Formula & Space group & System & Method & Workfunction [eV] & lab value \\
\hline
(213)-oriented Ta8MoGa2Sn surface & P42/mmc & - & DFT-r2SCAN & 4.04 & - \\
(331)-oriented Ta2MoFe surface & Fm-3m & - & DFT-r2SCAN & 4.34 & - \\
(11-26)-oriented ZrTa2B6 surface & P6/mmm & - & DFT-r2SCAN & 4.08 & - \\
Nd3GeS2 & Immm & (010) surface & DFT-r2SCAN & 2.83 & - \\
(11-20)-oriented ErMg2Hg3 surface & P-3m1 & - & DFT (LDA) & 4.10 & - \\
(114)-oriented SrMg2Si2 surface & I4/mmm & - & DFT-r2SCAN & 3.45 & - \\
TaNbNi6 & P4/mmm & (111) surface, no spin & DFT-r2SCAN & 4.43 & - \\
VW2Si6 & I4/mmm & (110) surface & DFT-r2SCAN & 4.18 & - \\
(221)-oriented YB4 surface & P4/mbm & - & DFT-r2SCAN & 3.99 & YB4 (phase not stated): work function 3.45 eV (1890 K, effective work function, approximate, thermionic emission) \\
(001)-oriented PtScTe surface & P4/nmm & - & r2SCAN+rVV10 & 5.41 & - \\
(012)-oriented Sc3InO2 surface & Pmmn & - & DFT-r2SCAN & 3.70 & - \\
Rh3InBi2 & P6/mmm & (0001) surface & r2SCAN+rVV10 & 4.19 & - \\
(100)-oriented AgZn3 surface & Pmm2 & - & DFT-r2SCAN & 4.27 & - \\
(001)-oriented SrIr2As2 surface & I4/mmm & - & DFT-r2SCAN & 1.74 & - \\
(0001)-oriented Tl3TaS2 surface & P-6m2 & - & r2SCAN+rVV10 & 2.93 & - \\
(211)-oriented A15 Ta3Ge surface & - & - & DFT-r2SCAN & 3.87 & - \\
(112)-oriented Pd5Ag3Au4 surface & P-4m2 & - & DFT-r2SCAN & 4.96 & - \\
(10-12)-oriented CrVN2 surface & P-3m1 & - & DFT-r2SCAN & 4.05 & - \\
Nb3CuB3 & Cmcm & (130) surface & DFT-r2SCAN & 4.36 & - \\
(001)-oriented ZnSb2 surface & I41/amd & - & DFT-r2SCAN & 3.97 & - \\
Cu3Ga & P63/mmc & (30-31) surface & DFT-r2SCAN & 4.68 & - \\
(310)-oriented Ca3YO4 surface & Cmmm & - & DFT-r2SCAN & 3.18 & - \\
(01-18)-oriented NbW3 surface & R-3m & - & DFT-r2SCAN & 4.69 & - \\
(201)-oriented Nb6InSb surface & Pm-3 & - & DFT-PBEsol & 4.19 & - \\